Simulation summary

## atomic Cl adsorbed on bare NiSi(010), in the setting Pnma, whose b is the shortest axis, coverage 0.89 per nm²
RPBE results
remark: not checked against measurements; the thin slab distorts; the surface is metastable, as it has a lower form
binding energy to the surface (negative if bound): -3.43 eV
adsorption energy referenced to half a gas-phase Cl2 molecule: -2.13 eV

## balanced reaction RuCl4(g) + 2 CH3OH(g) ⟶ Ru(s) + 4 HCl(g) + 2 HCHO(g)
RPBE//rev-vdW-DF2 results
remark: this method missed its lab check, putting depositions too far uphill
electronic energy of reaction: 0.44 eV
Gibbs free energy of reaction at 200 °C and 1 bar partial pressure of each gas: -1.89 eV
Gibbs free energy of reaction at 300 °C and 1 bar partial pressure of each gas: -2.27 eV
Gibbs free energy of reaction at 400 °C and 1 bar partial pressure of each gas: -2.65 eV

## amorphous InGaZnO4 (cooled at 270 K/ps), nearest metal to an H on metal at an O vacancy holding one H (charge -1; with two electrons trapped on metals)
LAK ΔSCF on r2SCAN geometries results
remark: not checked against measurements; a learned potential made the glass; most sites may ionize in a larger cell; some sites aren't minima in HSE06; some sites include a lasting rearrangement of the glass; most sites are probably less stable than at charge +1
site-to-site variation (1σ) in the Ga 2p core-level shift across the 13 sites where the atom in question is Ga: 0.24 eV

## clean W(110), reaction MoOCl4 → MoOCl3* + Cl* at a full inhibitor layer of trimethoxy(propyl)silane (bound by Si(nPr)(OMe)3 → SiC5H13O2* + CH2O* + ½ H2; 2.0 per nm²), 1.48 nm² cell, gas at 10 Pa
transition-state theory on r2SCAN+rVV10 results
remark: not checked against measurements; a product has no bond to the surface, and might desorb; each molecule is taken to wait as the bound ion; the inhibitors move aside, over an unknown barrier; with estimated vibrations
log10 of the rate constant of the reverse reaction in s⁻¹ at 400 °C: 8.8

## gaseous N2, name: nitrogen
ωB97X-D3(BJ) results
zero point energy (ZPE): 0.155 eV
vibrational frequency (harmonic): 2493 cm⁻¹

## amorphous SiO2 with a methylated surface, used as a model of SiOCH, having 2.8 Si-CH3 and 1.4 OH per square nanometer, CF3COOH adsorbed, 1.45 nm² cell
transition-state theory on optB88-vdW//r2SCAN+rVV10 results
remark: not checked against measurements; one patch of a glass that a learned potential made; the slab may have a lower form
molecular desorption activation energy from the local Arrhenius slope at 250 °C: 0.79 eV
log10(k_des/s⁻¹) for molecular desorption at 150 °C: 8.2
log10(k_des/s⁻¹) for molecular desorption at 250 °C: 10.0
log10(k_des/s⁻¹) for molecular desorption at 350 °C: 11.2
log10(k_des/s⁻¹) for molecular desorption at 450 °C: 12.0

## hydroxylated monoclinic ZrO2 (-111) surface with a bridging OH density of 4.5 nm⁻², reaction O-H* + MoO2Cl2 → O-MoO2Cl* + HCl at a full inhibitor layer of acetylacetone (enol) (bound by Hacac + OH* → C5H7O2* + H2O; 3.0 per nm²), less one molecule per cell,, 1.33 nm² cell, gas at 10 Pa
transition-state theory on ωB97M-V//r2SCAN+rVV10 results
remark: not checked against measurements; from a constrained structure, not a true saddle; the reference layer relaxed to a lower form; with estimated vibrations
base-10 logarithm of the per-site net rate in s⁻¹ at 250 °C, assuming no competing reactions: 4.2
base-10 logarithm of the per-site net rate in s⁻¹ at 400 °C, assuming no competing reactions: 4.2
base-10 logarithm of the per-site net rate in s⁻¹ at 550 °C, assuming no competing reactions: 4.1

## one Au atom on free-standing monolayer 1H-MoS2 with two S vacancies, one in each face and as close as they can be, at 2% biaxial tension
rev-vdW-DF2 on r2SCAN+rVV10 geometries results
remark: the same calculation in r2SCAN+rVV10 missed its lab check
E_ads at the most favorable site, referenced to the isolated atom, positive for binding: 3.02 eV
energy of the lowest-energy site referenced to the adatom on the pristine sheet: -2.11 eV

## SiI3N(CH3)2* → SiI2N(CH3)2* + I* on the Si-terminated (10-11) surface of hexagonal MoSi2
RPBE//rev-vdW-DF2 results
remark: the surface itself rearranges
transition-state energy relative to the gas-phase reactant: 0.84 eV

## otherwise H-terminated GaN(0001) with one Si atom substituted at the nearest equivalent top-layer site not bonded to the reaction site, reaction NH3(g) + CH3* → NH2* + CH4(g) (exchange with a surface group; the molecule's H atom bonds to the surface group's C atom, and the rest of the molecule stays on the surface) at a surface Ga atom, H on three top atoms in four, a neighbouring Ga bears H, 1.05 nm² cell
rev-vdW-DF2//r2SCAN+rVV10 results
remark: not checked against measurements
adsorption energy before reaction (negative if bound): -1.72 eV
E_rxn (separated products vs. separated reactants): -0.64 eV
reaction energy from separated reactants to adsorbed products, before desorption: -0.52 eV
product desorption energy: -0.12 eV

## P substituting for Si at the coincidence interface of Si-terminated CoSi2(111) with Ta-terminated WC-type TaN(0001), one solute atom per 0.86 nm², matched at 7:12 surface cells, rotated by 10.9°, TaN strained by -2.2% and -2.2%
DFT-r2SCAN results
remark: not checked against measurements; an idealized interface, with no sites tried inside the TaN
solute segregation energy to the energetically preferred site from a substitutional site in bulk CoSi2 (negative if bound): -0.58 eV

## an O vacancy near the interface of Hf0.5Zr0.5O2/SiO2 on Si(001), 0.9 Å into the amorphous Hf0.5Zr0.5O2 from interface 3, the second interface of SiO2 with Hf0.5Zr0.5O2, at a site bonded to 1 Si + 2 Zr
DFT-HSE06 results
remark: one site in one model; shallow levels aren't counted; includes a wider rearrangement of the stack; a lower structure may be missing
energetically favored charge state with E_F at the VBM of silicon: 2 e
charge state of lowest formation energy at the Si conduction band minimum: 0.00 e

## abstraction Al(CH3)2Cl(g) + H(g) → Al(CH3)2(g) + HCl(g)
transition-state theory with Eckart tunneling on PBE0-D3(BJ)//ωB97X-D3(BJ) results
log10 of the high-pressure-limit rate constant (cm³ molecule⁻¹ s⁻¹) at 100 °C: -19.6
log10 of the high-pressure-limit rate constant (cm³ molecule⁻¹ s⁻¹) at 200 °C: -17.6
log10 of the high-pressure-limit rate constant (cm³ molecule⁻¹ s⁻¹) at 300 °C: -16.4
log10 of the high-pressure-limit rate constant (cm³ molecule⁻¹ s⁻¹) at 400 °C: -15.5

## B2H6 adsorbed on the hydroxylated α-Al2O3 (0001) surface (15.3 bridging OH nm⁻²), coverage 0.73 per nm², intact
r2SCAN+rVV10 results
surface deformation energy: 0.02 eV
E_def(adsorbate): 0.01 eV
interaction energy of the deformed adsorbate and surface: -0.44 eV
non-local dispersion part of the adsorption energy: -0.19 eV

## Si(OEt)4 adsorbed on hydroxylated bixbyite Y2O3(111), with 3.1 bridging OH per nm², coverage 0.52 per nm², intact
r2SCAN+rVV10 results
Bader charge on the adsorbate (net, positive for electron loss): -0.07 e
change in vacuum level on adsorption: 0.06 eV

## clean Au(111), ordered monolayer of the carboxylic acid C13H26O2 (R-COOH → RCOO* + ½ H2, R = dodecyl), 4.58 molecules per nm², 1 per cell
BEEF-vdW on rev-vdW-DF2 geometries results
remark: not checked against measurements; without the herringbone reconstruction
ΔE_rxn per molecule (vs uncoated surface + gas, negative if favourable): -0.24 eV
work function of the bare surface: 5.34 eV

## amorphous In-Zn oxide (In:Zn = 1:1), 90 O atoms, defect-free, quenched sample 2
DFT-r2SCAN results
remark: such values missed their lab check; a learned potential made the glass
overall mean magnitude of the ¹⁷O NMR quadrupolar coupling C_Q: 2.67 MHz
site-averaged magnitude of the ¹⁷O NMR quadrupolar coupling C_Q (15 sites with 3 metal atoms in the first coordination shell): 4.56 MHz
site-averaged magnitude of the ¹⁷O NMR quadrupolar coupling C_Q (75 sites with 4 metal atoms in the first coordination shell): 2.29 MHz

## 4H-SiC(0001), with one OH on each top Si atom, etch step (*C)3Si(OH) + HCl(g) → (*C)2SiCl(OH) + *CH (HCl breaking the Si-C back bond), 0.98 nm² cell
r2SCAN+rVV10 results
remark: on the hexagonally stacked one of this polytype's two terraces; charges from the smooth valence density
q_Bader summed over the atoms from the gas (adsorbed product state): -0.85 e

## SiH3I adsorbed on Si-terminated PtSi(011) (axes b < a < c)
optB88-vdW//rev-vdW-DF2 results
remark: the same calculation in rev-vdW-DF2 missed its lab check on binding energies
harmonic Gibbs free energy of adsorption at 10 Pa and 200 °C: 0.62 eV
harmonic Gibbs free energy of adsorption at 10 Pa and 300 °C: 0.85 eV
harmonic Gibbs free energy of adsorption at 10 Pa and 400 °C: 1.07 eV

## N2H4 + Cl → NH2NH + HCl reaction with all species adsorbed on Mo(321)
harmonic transition-state theory on optB88-vdW//rev-vdW-DF2 results
remark: the same calculation in rev-vdW-DF2 missed its lab check on barriers; only an estimate, as no saddle converged
log10 of the forward reaction rate per site in s⁻¹ at unit coverages and 200 °C: -6.6
log10 of the forward reaction rate per site in s⁻¹ at unit coverages and 300 °C: -3.0
log10 of the forward reaction rate per site in s⁻¹ at unit coverages and 400 °C: -0.5
log10 of the reverse rate constant in s⁻¹ at 300 °C, per site at unit coverages: 10.1

## rhombohedral barium metatitanate, arsenic in an interstitial position
DFT-r2SCAN results
Bader charge of the As atom in charge state +5: 2.47 e
Bader charge of the As atom in charge state +3: 1.71 e
Bader charge of the As atom in charge state +1: 0.93 e
Bader charge of the As atom in charge state -1: -0.08 e

## solid C8H20GeN2O2 (SMILES CN(C)CC[O][Ge][O]CCN(C)C), molecular crystal, space group P212121, 8 formula units per primitive cell
r2SCAN+rVV10//rev-vdW-DF2 results
remark: the same calculation in rev-vdW-DF2 missed its lab check on differences between like compounds
E_sub (no ZPE or thermal corrections): 102.1 kJ mol⁻¹
heat of sublimation at 298 K (approximated as static energy − 2RT): 97.2 kJ mol⁻¹

## SiH2 on unpassivated TiN(100), coverage 0.86 per nm², intact
RPBE results
shortest interfacial Si-N bond, adsorbate Si to substrate N: 1.84 Å

## hydrogenated amorphous silicon carbonitride (SiCN:H) with 21% H (modelled as Si46N32C26H28), reaction Si-N + NH3 → Si-NH2 + H-N of one molecule with one Si-N bond, at one 1.84 Å bond picked for a low transition state, with the attacked Si bonded to 1 N and 3 C, and the leaving N to 3 Si at angles of 84° and 132° to the bond
PBE0-D3(BJ) on r2SCAN+rVV10 geometries results
remark: not checked against measurements; the glass is a bond-switching model; this glass's gap and easiest reactions may be those of defects
insertion energy of the intact molecule from the gas phase to a site beside the bond in the empty glass: -0.49 eV